Simulation summary

| compound | system | method | Sc-N Wiberg bond order (bond to the leaving group) | intrinsic atomic orbital charge on the central Sc [e] | intrinsic atomic orbital charge on the leaving N [e] |
|---|---|---|---|---|---|
| the second transition state in the aqueous cleavage of the Sc-N bond of Sc(OH)2(H2O)-NHSc(OH)2(H2O) (a cluster model of ScN) by HF with H3O⁺ | 3 further explicit waters, etchant at 1 mol/L, its parts already together, a path on which the metal first binds the new group; at this point: Sc-N breaks and H transfer | ωB97M-V/SMD//B3LYP-D4 | 0.15 | 1.44 | -0.96 |